With DFT (PBEsol), we obtain for a neutral Si vacancy defect (site 2 of 9) in ordered Ge0.1Si0.9 (Cm, monoclinic) (Si-rich limit, 30-atom supercell) an energy of formation of 3.62 eV.
Calculations on a neutral Si antisite on the Ge site (site 2 of 5) in ordered Si0.125Ge0.875 (Amm2, orthorhombic) (Si-rich limit, 32-atom supercell) with MACE-MPA-0 (machine-learned potential) yield an energy of formation of 0.06 eV.
Calculations on neutral H in an interstitial position in TiSi (titanium monosilicide) (Cmmm, orthorhombic) (Ti-rich limit, 32-atom supercell) with DFT (PBEsol) yield an energy of formation of 0.61 eV.
With PET-OMat-S (machine-learned potential), we obtain for a neutral Ti vacancy defect in CdI2-type titanium ditelluride (Te-rich limit, 27-atom supercell) (remark: doubtful: it includes the strain energy of another functional's geometry) an energy of formation of 1.29 eV.
With r²SCAN+D3(BJ), we obtain for a neutral O vacancy defect (4-fold site) in boehmite (HAlO2) (Cmc2_1, orthorhombic) (+0.8% biaxial (010) strain, 32-atom supercell, elemental reference states) (remark: doubtful: it includes the strain energy of another functional's geometry) an energy of formation of 7.67 eV.
With PBE+D3, we obtain for neutral H in an interstitial position in tellurium-I (27-atom supercell, elemental reference states) (remark: doubtful: it includes the strain energy of another functional's geometry) an energy of formation of 1.01 eV.
With DFT (PBEsol), we obtain for a neutral Ba vacancy defect in Pd2BaAs2 (P2/m, monoclinic) (30-atom supercell, elemental reference states) an energy of formation of 4.04 eV.
Calculations on the neutral Te self-interstitial in ordered W0.5Mo0.5Te2 (P-3m1, trigonal) (36-atom supercell, elemental reference states) with rev-vdW-DF2 yield an energy of formation of 1.97 eV.
With PBE+D3(BJ), we obtain for a neutral Cl vacancy defect in CaCl2 (calcium chloride) (Fm-3m, cubic) (Cl-rich limit, 24-atom supercell) (remark: doubtful) an energy of formation of 5.23 eV.
With DFT (LDA), we obtain for a neutral Na vacancy defect (next to 4 Bi and 4 Na) in cubic sodium bismuthide (Bi-rich limit, 32-atom supercell) (remark: doubtful: it includes the strain energy of another functional's geometry) an energy of formation of 0.18 eV.
Calculations on neutral Cu in an interstitial position in Sn2GeSi9 (P31m, trigonal) (36-atom supercell, elemental reference states) with r²SCAN+rVV10 yield an energy of formation of 1.45 eV.
Calculations on a neutral Hg antisite on the Te site (next to 6 Hg) in Hg2Sb2Te5 (P-3m1, trigonal) (36-atom supercell, elemental reference states) with DFT (LDA) (remark: doubtful: it includes the strain energy of another functional's geometry) yield an energy of formation of 0.36 eV.
Calculations on a neutral Mg vacancy (site 2 of 2) in MgZn2O3 (P3m1) (36-atom cell, from the pure elements) with MACE-MPA-0 (machine-learned potential) yield an energy of formation of 6.90 eV.
Calculations on a neutral Nb-on-Se antisite in a sheet of NbSe2 (36-atom cell, Se-rich) with PET-OMAD-S (machine-learned potential) yield an energy of formation of 5.61 eV.
Calculations on a neutral Pt-on-V antisite in VPt2Si3 (Pmc21) (24-atom cell, from the pure elements) with DFT (LDA) yield an energy of formation of 0.83 eV.
With RPBE, we obtain for a neutral Zn vacancy defect in ordered Mg0.75Zn0.25O (Pm-3m, cubic) (32-atom supercell, elemental reference states) (remark: doubtful: it includes the strain energy of another functional's geometry) an energy of formation of 3.97 eV.
Calculations on a neutral As vacancy defect (site 3 of 6) in AlIn5As6 (P1, triclinic) (36-atom supercell, elemental reference states) with DFT (r2SCAN) yield an energy of formation of 3.45 eV.
Calculations on a neutral Cr vacancy defect (site 3 of 3) in Cr2ZnO2Se2 (Cm, monoclinic) (28-atom supercell, elemental reference states) with DFT (PBEsol) yield an energy of formation of 1.52 eV.
With PBE+D3(BJ), we obtain for neutral Li in an interstitial position in AlGaIn2O6 (P-6m2, hexagonal) (30-atom supercell, elemental reference states) (remark: doubtful: it includes the strain energy of another functional's geometry) an energy of formation of 0.05 eV.
Calculations on a neutral C antisite on the N site in ZrHf2CN2 (P-3m1, trigonal) (24-atom supercell, elemental reference states) with MACE-MPA-0 (machine-learned potential) yield an energy of formation of 1.34 eV.
With DFT (PBEsol), we obtain for a neutral P vacancy defect (next to 1 Al and 3 Ga) in ordered Ga0.5Al0.5P (Pmn2_1, orthorhombic) (+1.5% biaxial (001) strain, 32-atom supercell, elemental reference states) an energy of formation of 3.75 eV.
With PW91, we obtain for the neutral In self-interstitial in AlGa4InP6 (P1, triclinic) (24-atom supercell, elemental reference states) (remark: doubtful: it includes the strain energy of another functional's geometry) an energy of formation of 3.70 eV.
With PET-OMat-S (machine-learned potential), we obtain for a neutral Mo vacancy in WMoN2 (P3m1) (36-atom cell, from the pure elements) an energy of formation of 2.09 eV.
Calculations on a neutral Si antisite on the C site (site 2 of 5) in ordered Sn0.2Si0.8C (R3m, rhombohedral) (40-atom supercell, elemental reference states) with DFT (PBEsol) yield an energy of formation of 4.17 eV.
Calculations on a neutral P vacancy defect (next to 3 Al and 1 In) in Al2InP2As (P3m1, trigonal) (24-atom supercell, elemental reference states) with PET-OMat-S (machine-learned potential) yield an energy of formation of 3.14 eV.
Calculations on a neutral O vacancy defect (site 4 of 4) in PbSi3O8 (C2, monoclinic) (24-atom supercell, elemental reference states) with DFT (PBEsol) yield an energy of formation of 2.50 eV.
Calculations on a neutral Sn-on-Zn antisite in MgZnSn2O6 (R3) (40-atom cell, from the pure elements) with SevenNet-0 (machine-learned potential) yield an energy of formation of 1.66 eV.
With DFT (PBE), we obtain for a neutral Ge vacancy defect in GeSb2SeTe3 (R3m, rhombohedral) (28-atom supercell, elemental reference states) (remark: doubtful: it includes the strain energy of another functional's geometry) an energy of formation of 1.11 eV.
With PET-OMat-S (machine-learned potential), we obtain for the neutral Si self-interstitial in PdPtSi2 (Pmn2_1, orthorhombic) (32-atom supercell, elemental reference states) an energy of formation of 3.34 eV.
Calculations on a neutral Ti antisite on the Pt site (next to 11 Pt and 1 Ti) in Pt8Ti (I4/mmm, tetragonal) (Pt-rich limit, 27-atom supercell) with DFT (PBE) (remark: doubtful) yield an energy of formation of 1.33 eV.
Calculations on a neutral Ge vacancy (next to 3 Co and 6 Ti) in Ti3Co3Ge2Si (P3) (27-atom cell, from the pure elements) with DFT (r2SCAN) yield an energy of formation of 3.09 eV.
With DFT (PBE), we obtain for a neutral P vacancy defect (site 2 of 2) in TiP (titanium phosphide) (P6_3/mmc, hexagonal) (P-rich limit, 32-atom supercell) (remark: doubtful: it includes the strain energy of another functional's geometry) an energy of formation of 3.34 eV.